First-principles data

Calculations on an O atom (bonded to 1 In, 1 Ga and 1 Zn; 3.34 Å from the defect) at interstitial H (charge +1; as a hydroxyl; nearest metals Zn at 2.3 Å, Ga at 2.4 Å, Zn at 2.9 Å, Zn at 3.0 Å and In at 3.0 Å) in a-InGaZnO (In:Ga:Zn = 2:1:1) with HSE06 on r2SCAN geometries (remark: such values missed their lab check; a learned potential made the glass; the structure isn't a minimum in HSE06) yield an electric quadrupole coupling constant C_Q of the O-17 nucleus of 5.64 MHz.

Calculations on an O atom (bonded to 3 In and 1 Ga; 3.86 Å from the defect) at interstitial H (charge -1; as a hydroxyl; nearest metals Zn at 2.3 Å, Zn at 2.4 Å, Ga at 2.5 Å, In at 2.7 Å and In at 3.0 Å) in a-InGaZnO (In:Ga:Zn = 1:2:1) with r²SCAN (remark: such values missed their lab check; a learned potential made the glass; metals trap two of the electrons, and in HSE06 such forms are almost never as stable as charge +1) yield an electric quadrupole coupling constant C_Q of the O-17 nucleus of 2.14 MHz and an asymmetry η$_Q$ of the quadrupole coupling tensor of 0.53.

With r²SCAN, we obtain for an O atom (bonded to 2 In and 1 Zn; 2.56 Å from the defect) at an O vacancy holding one H (charge +1; as H on metal; the missing O was bonded to 1 In, 1 Ga and 1 Zn; nearest metals Ga at 1.6 Å, Zn at 2.1 Å, In at 2.5 Å, Zn at 3.0 Å and In at 3.6 Å) in amorphous InGaZnO$_4$ with a low mass density of 5.24 g cm⁻³ (remark: such values missed their lab check; a learned potential made the glass) an electric quadrupole coupling constant C_Q of the O-17 nucleus of -5.32 MHz and an asymmetry η$_Q$ of the quadrupole coupling tensor of 0.83.

Calculations on an O atom (bonded to 2 In and 2 Zn; 2.69 Å from the defect) at an O vacancy holding one H (charge -1; as H on metal; the missing O was bonded to 3 In and 1 Zn; nearest metals Zn at 1.7 Å, In at 2.1 Å, In at 2.4 Å, In at 2.5 Å and In at 3.5 Å) in amorphous In-Ga-Zn oxide (In:Ga:Zn = 3:1:2) with LAK on r2SCAN geometries (remark: such values missed their lab check; a learned potential made the glass; it may ionize in a larger cell; metals trap two of the electrons, and in HSE06 such forms are almost never as stable as charge +1) yield an electric quadrupole coupling constant C_Q of the O-17 nucleus of 4.08 MHz.

Calculations on an O atom (bonded to 2 In and 1 Ga; 3.11 Å from the defect) at an O vacancy holding one H (charge -1; as H on metal; the missing O was bonded to 4 In; nearest metals Ga at 1.6 Å, In at 2.2 Å, In at 2.3 Å, In at 2.6 Å and In at 3.7 Å) in a-In-Ga-O (cation ratio In:Ga = 3:1) with r²SCAN (remark: such values missed their lab check; a learned potential made the glass; it may ionize in a larger cell; metals trap two of the electrons, and in HSE06 such forms are almost never as stable as charge +1) yield an electric quadrupole coupling constant C_Q of the O-17 nucleus of 5.28 MHz and an asymmetry η$_Q$ of the quadrupole coupling tensor of 0.31.

With r²SCAN, we obtain for an O atom (bonded to 4 Zn; 3.73 Å from the defect) at interstitial H (charge -1; as H on metal; nearest metals Zn at 1.7 Å, Zn at 1.7 Å, Zn at 2.5 Å, Zn at 2.7 Å and Zn at 2.8 Å) in amorphous In-Zn oxide (In:Zn = 1:3) (remark: such values missed their lab check; a learned potential made the glass; usually not the lowest form at this charge) an electric quadrupole coupling constant C_Q of the O-17 nucleus of 1.51 MHz and an asymmetry η$_Q$ of the quadrupole coupling tensor of 0.45.

With LAK on r2SCAN geometries, we obtain for an O atom (bonded to 4 In at 2.16 to 2.35 Å) in a-In-Zn-O (cation ratio In:Zn = 1:1) (quenched sample no. 4, free of defects) (remark: such values missed their lab check; a learned potential made the glass) an electric quadrupole coupling constant C_Q of the O-17 nucleus of 1.74 MHz.

Calculations on an O atom (bonded to 1 In and 2 Ga at 1.83 to 2.35 Å) in a-InGaZnO (In:Ga:Zn = 1:3:2) (quenched sample no. 4, free of defects) with LAK on r2SCAN geometries (remark: such values missed their lab check; a learned potential made the glass) yield an electric quadrupole coupling constant C_Q of the O-17 nucleus of 4.73 MHz.

Calculations on an O atom (bonded to 2 In and 1 Zn; 3.82 Å from the defect) at interstitial H (charge -1; as a hydroxyl; nearest metals Zn at 2.3 Å, Ga at 2.3 Å, Zn at 2.6 Å, Zn at 2.7 Å and In at 2.7 Å) in a-InGaZnO (In:Ga:Zn = 4:2:3) with HSE06 on r2SCAN geometries (remark: such values missed their lab check; a learned potential made the glass; metals trap two of the electrons, and in HSE06 such forms are almost never as stable as charge +1) yield an electric quadrupole coupling constant C_Q of the O-17 nucleus of 6.01 MHz.

Calculations on an O atom (bonded to 1 In and 2 Ga; 3.70 Å from the defect) at an O vacancy holding one H (charge +1; as H on metal; the missing O was bonded to 1 In and 3 Ga; nearest metals Ga at 2.0 Å, In at 2.3 Å, Ga at 2.4 Å, Ga at 2.9 Å and In at 3.6 Å) in a-In-Ga-O (cation ratio In:Ga = 1:5) with LAK on r2SCAN geometries (remark: such values missed their lab check; a learned potential made the glass) yield an electric quadrupole coupling constant C_Q of the O-17 nucleus of 5.52 MHz.

With LAK on r2SCAN geometries, we obtain for an O atom (bonded to 1 In and 2 Ga at 1.88 to 2.17 Å) in a-In-Ga-O (cation ratio In:Ga = 1:1) (quenched sample no. 1, free of defects) (remark: such values missed their lab check; a learned potential made the glass) an electric quadrupole coupling constant C_Q of the O-17 nucleus of 4.01 MHz.

Calculations on an O atom (bonded to 1 In, 1 Ga and 2 Zn; 3.54 Å from the defect) at interstitial H (charge -1; as H on metal; nearest metals Zn at 1.7 Å, In at 1.9 Å, Zn at 3.2 Å, Ga at 3.3 Å and Ga at 3.3 Å) in a-InGaZnO (In:Ga:Zn = 1:1:2) with r²SCAN (remark: such values missed their lab check; a learned potential made the glass; usually not the lowest form at this charge) yield an electric quadrupole coupling constant C_Q of the O-17 nucleus of 2.84 MHz and an asymmetry η$_Q$ of the quadrupole coupling tensor of 0.79.

With r²SCAN, we obtain for an O atom (bonded to 3 In and 1 Ga; 2.65 Å from the defect) at an O vacancy (charge 0; the missing O was bonded to 3 In; nearest metals In at 1.3 Å, In at 1.9 Å, In at 2.5 Å, In at 3.6 Å and In at 3.6 Å) in amorphous In-Ga-Zn oxide (In:Ga:Zn = 10:1:1) (remark: such values missed their lab check; a learned potential made the glass; includes a lasting rearrangement of the glass) an electric quadrupole coupling constant C_Q of the O-17 nucleus of 2.56 MHz and an asymmetry η$_Q$ of the quadrupole coupling tensor of 0.35.

Calculations on an O atom (bonded to 3 Ga; 2.36 Å from the defect) at interstitial H (charge -1; as H on metal; nearest metals Ga at 1.6 Å, Ga at 2.4 Å, Ga at 2.9 Å, Ga at 3.0 Å and Zn at 3.1 Å) in a-Ga-Zn-O (cation ratio Ga:Zn = 5:1) with r²SCAN (remark: such values missed their lab check; a learned potential made the glass; usually not the lowest form at this charge; the sign means little, as η is near 1) yield an electric quadrupole coupling constant C_Q of the O-17 nucleus of 5.99 MHz and an asymmetry η$_Q$ of the quadrupole coupling tensor of 0.91.